DFT results

We ran r2SCAN on antiperovskite Sc3InN (Pm-3m) and found that its density of states within about 0.2 eV of the Fermi energy is 0.474 states/eV per atom.
When Fe7Pt (Im-3m) (fixed Fe7Co cell) is calculated with LDA (remark: doubtful), the density of states within about 0.2 eV of the Fermi energy is 1.268 states/eV per atom and the spin polarization near the Fermi level is -8.30 %.
We ran AM05 on CoSb (P63/mmc) (on the lattice of CoAs) and found that its density of states within about 0.2 eV of the Fermi energy is 0.463 states/eV per atom, its ⟨v_F⟩ is 6.474 10⁵ m/s and its maximum atom-resolved spin moment is 0.000 Bohr magnetons.
When Pd3Au3Sn2 (R-3m) (fixed Co3Au3Sn2 cell) is calculated with PBEsol, the density of states within about 0.2 eV of the Fermi energy is 0.314 states/eV per atom.
When CoNiCu (P3m1) is calculated with PBEsol, the density of states within about 0.2 eV of the Fermi energy is 1.055 states/eV per atom, the ⟨v_F⟩ is 3.005 10⁵ m/s, the spin polarization near the Fermi level is -67.58 %, the maximum atom-resolved spin moment is 1.565 Bohr magnetons, the unscreened plasma energy averaged over polarisation directions is 6.297 eV and the Drude plasma frequency for light polarized in the basal plane is 6.416 eV.
We ran WC on RuCo (R-3m) (remark: not the ground state) and found that its density of states within about 0.2 eV of the Fermi energy is 1.385 states/eV per atom, its ⟨v_F⟩ is 4.041 10⁵ m/s, its spin polarization near the Fermi level is -5.55 % and its maximum atom-resolved spin moment is 0.881 Bohr magnetons.
When Nb3Mo3C4 (P4mm) (at p = 2.5 GPa) is calculated with LDA, the density of states within about 0.2 eV of the Fermi energy is 0.486 states/eV per atom.
When an ultrathin sheet of MoSTe (fixed HfSTe cell) is calculated with PBE (remark: doubtful), the density of states within about 0.2 eV of the Fermi energy is 0.656 states/eV per atom, the spin polarization near the Fermi level is 53.62 % and the maximum atom-resolved spin moment is 1.690 Bohr magnetons.